DD-RSH-CAM gives tetragonal LaMgAsO in P4/nmm a computed electronic band gap of 2.1 eV.